{"compound": "orthorhombic Cu3BiTe4 (copper bismuth telluride)", "space_group": "#42", "method": "GGA-PBEsol", "density of states within about 0.4 eV of the Fermi level [states/eV per atom]": 0.527}
{"compound": "hexagonal intermetallic Y3PtIn3Sn2(10-10) slab", "space_group": "#189", "system": "13.0 Å film", "method": "rev-vdW-DF2", "remark": "doubtful: it includes the strain energy of another functional's geometry", "surface energy [J/m²]": 0.76}